First-principles data

Ti2ZrSe6 in R-3, No. 148, (0001) in-plane biaxial strain of +1.5% by HSE06+D3(BJ) (remark: doubtful: the gap is so narrow that the bands may be crossed or inverted) -> theoretical band-gap energy 0.11 eV
Sn2ScLa2 in Immm, No. 71, keeping the La2ScGe2 lattice by HSE06 hybrid DFT -> theoretical band-gap energy 0.00 eV